DFT results

compound  symmetry  system  functional  remark  result
Ba2ZrSnO6  Fm-3m  at 8 gigapascals  rigid-ion Morse (force field)  -  average volume per atom 13.8 Å^3/atom
AlY6Li  P-6m2  -  DFT-PBE  -  minimum optical phonon frequency ω_min at the Γ point (imaginary modes negative) -53.72 cm^-1
AsSbSe2Te  R3m  -  SevenNet-0+D3(BJ) (machine-learned potential)  -  minimum optical phonon frequency ω_min at the Γ point (imaginary modes negative) 39.39 cm^-1
RuTaO4  Cmmm  -  DFT-PBEsol  -  ΔE_f -1.98 eV atom⁻¹
dihafnium silicide  I4/mcm  -  DFT-PBE  -  average DOS within approximately ±0.2 eV of the Fermi level 0.415 states/eV per atom
CuSb4AlTe8  C2/m  +2% uniaxial strain along [010]  rev-vdW-DF2  -  strain energy 1.730 meV atom⁻¹; uniaxial stress (tension positive) 0.918 GPa
BaBiO2Cl  Cmcm  ε_biax = -2% in the (001) plane  PBE+D4  -  hole effective mass (harmonic mean over directions) 2.250 m_e
Sn2Ge2Se5S3  -  sheet  DFT (LDA)  doubtful  electron affinity χ 5.91 eV
PtNi3Si4  Pm  -1.5% biaxial strain in (001), no Poisson relaxation  DFT-PBEsol  -  average DOS within approximately ±0.2 eV of the Fermi level 0.266 states/eV per atom; strain energy 8.679 meV atom⁻¹; mean in-plane stress (negative in compression) -7.132 GPa
HfSi4C5  R3m  -  HSE06+D3(BJ)-ATM  -  theoretical smallest direct gap 2.127 eV
LaAlH6  R-3m  -  MACE-MPA-0+D3(BJ) (machine-learned potential)  without LO-TO splitting  highest-frequency Γ mode without LO–TO splitting 1659 cm^-1
B2 HfCo  Pm-3m  -  DFT-PBEsol  not the ground state; without LO-TO splitting  highest-frequency Γ mode without LO–TO splitting 172 cm^-1